compound	symmetry	system	method	remark	result
reaction Ru(PhEt)(chd)* → Ru(chd)* + PhEt* on Ru(10-15) precovered with 5.9 NH per nm²	-	1.69 nm² cell, PhEt: ethylbenzene, chd: 1,3-cyclohexadiene	RPBE//rev-vdW-DF2	a bond is so stretched that an adsorbate may be little more than its pieces; the layer rearranges into a higher form than its reference, and a lower one may exist; an adsorbate's ring lies on the surface, and has nearly left its metal; it may split as it lands; the search may have missed a lower arrangement of the layer; the reactant is unbound in this method, so this means little	activation energy from the adsorbed reactant 0.39 eV
(0001) face of SiC (4H polytype) bearing one OH per uppermost Si atom	-	Zr atom (bonded to 4 N, and to O of the surface) of intact adsorbed Zr(NMe2)4, areal coverage of 1.02 per square nanometer	r2SCAN ΔSCF on r2SCAN+rVV10 geometries	not checked against measurements; an idealized termination; at best metastable, as a reacted form is lower; less sure for a transition metal in a compound	core-level binding-energy shift of Zr 3d5/2 with respect to Zr bonded to 4 N in Zr(NMe2)4 vapor 0.13 eV; initial-state part of the Zr 3d5/2 shift (relative to Zr bonded to 4 N in gaseous Zr(NMe2)4) 1.11 eV; final-state (screening) part of the Zr 3d5/2 shift (relative to Zr bonded to 4 N in gaseous Zr(NMe2)4) -0.98 eV
gaseous CH3CHFCH3	-	name: 2-fluoropropane	binary-encounter-Bethe (BEB) theory on G0W0 levels//ωB97X-D3(BJ)	not checked against measurements	total electron-impact ionization cross section Q_ion(15 eV) 0.464 Å²; total electron-impact ionization cross section Q_ion(20 eV) 2.30 Å²; total electron-impact ionization cross section Q_ion(30 eV) 5.44 Å²; total electron-impact ionization cross section Q_ion(50 eV) 8.36 Å²; total electron-impact ionization cross section Q_ion(70 eV) 9.23 Å²; total electron-impact ionization cross section Q_ion(100 eV) 9.28 Å²
one F atom on suspended monolayer graphene with a mono-H-terminated V6 vacancy (6 terminated rim atoms)	-	-	rev-vdW-DF2 on r2SCAN+rVV10 geometries	r2SCAN+rVV10 missed the one such barrier measured; the top is no saddle, but the path's highest minimum; partly strain, at r2SCAN+rVV10's lattice constant	transition-state energy for passing through, relative to an adatom on the pristine sheet -1.10 eV
inward diffusion of Si at the Al-terminated gamma-TiAl(110) surface	-	indices of the four-atom cell, 1.5 Si atoms/nm², from its most stable site on the surface to that up to 2.15 Å deep	rev-vdW-DF2	not checked against measurements; metastable, as a structure with a displaced host atom lies lower; a whole plane shifted sideways, so it may depend on the slab's size; a lower route may have been missed; rough, as the saddle is mainly a motion of other atoms; the saddle leads to a state with a displaced host atom	zero-point energy correction to the barrier 0.02 eV; pre-exponential factor at 300 °C 9.1e+11 s⁻¹
Si segregant at the N-terminated Mo(110)/WC-type TaN(0001) coincidence interface	-	area per solute 1.05 nm², supercell with 15:14 surface cells, rotation angle 0.4°, in-plane strains in TaN of 1.4% and -0.7%	PBEsol	not checked against measurements; an idealized interface, with no sites tried inside the TaN	ΔE_seg for the most stable segregation site, bulk Mo substitutional reference (negative = attractive) -0.26 eV
clean MgO(100) surface	-	ligand transfer O* + COCl2 → O-COCl* + Cl*, which hands Cl to a top Mg atom (originally bonded to 5 O), 1.41 nm² supercell	HSE06-D3(BJ)//r2SCAN+rVV10	not checked against measurements	pre-reaction adsorption energy, negative for a bound state -0.60 eV; energy of the product relative to the separated reactants -1.69 eV
ordered Ga0.25Al0.75P	No. 215	N_i defect, ordered alloy	r2SCAN	this charge state isn't settled	d_NN(N–P) at q = +1 1.61 Å